First-principles data

Sr2Pt3AuGe4 in P-4m2, Ag substituting for Au, 1 in 4
functional: r2SCAN meta-GGA
lattice constant a: 4.472 Å
lattice constant c: 10.04 Å
mean distance from the doped site to its 4 nearest neighbours: 2.636 Å
change in volume per atom: 0.032 %